DFT results

monoclinic Ga2O3, Fe_Ga–Li_i complex, charge +1, spin 5/2, on the Ga site with 6 O at a mean 2.00 Å, about C1 symmetry, nucleus: Fe with 6 O at 1.94 to 2.15 Å, part of the defect and with the most spin by DD-PBE0 on HSE06 geometries (remark: transition-metal guests' couplings missed their lab check; the orbital term is left out, and may be large) -> isotropic hyperfine constant a of iron-57 -21.1 MHz, axial component T of the ⁵⁷Fe hyperfine tensor (A∥ = a_iso + 2T) 0.09 MHz
GaN, As_N–Fe_Ga complex, charge +2, spin 5/2, about Cs symmetry, nucleus: Fe with 3 N at 1.91 Å and 1 As at 2.32 Å, part of the defect and with the most spin by hybrid DFT (HSE06) (remark: transition-metal guests' couplings missed their lab check; a state with opposed spins is lower; not HSE06's ground state; the orbital term is left out, and may be large) -> isotropic hyperfine constant a of iron-57 -9.02 MHz, axial component T of the ⁵⁷Fe hyperfine tensor (A∥ = a_iso + 2T) -2.30 MHz